First-principles data

CoVO3 (space group R-3) | SCAN+rVV10 | density of states within about 0.2 eV of the Fermi level: 0.844 states/eV per atom | spin polarisation near the Fermi level: -17.40 % | largest spin moment on one atom: 1.624 μB
Ta2Nb2AsBi3 (space group #25) | AM05 | density of states within about 0.2 eV of the Fermi level: 0.289 states/eV per atom
Ga2NP (space group #160), +1.5% biaxial strain in the (0001) plane | GGA-PBEsol | energy relative to the unstrained cell: 4.890 meV/atom | mean in-plane stress, positive in tension: 3.266 GPa
TiVO4 (space group #30) | GGA-PBEsol | net magnetic moment: 0.2 μB per atom
InZrF5 (space group Imm2) | GGA-PBEsol (remark: without LO-TO splitting) | highest zone-center phonon frequency: 578 cm⁻¹
Sn2GeSiO8 (space group #12) | GGA-PBEsol | long-wavelength refractive index (mean over directions): 2.086
TiMnIrNi (space group Pmmm) | MACE-MPA-0 (machine-learned potential) (remark: not the ground state) | volume: 14 Å³ per atom
TaNb2Cr2Mo (space group #65), +1.2% biaxial strain in the (010) plane | CHGNet 0.3.0 (machine-learned potential) (remark: without LO-TO splitting) | highest zone-center phonon frequency: 246 cm⁻¹